DFT results

optB86b-vdW gives Sn4Au(110) surface (space group I41/a, no. 88) (4.4 Å thick film) a calculated band gap of 0.00 eV.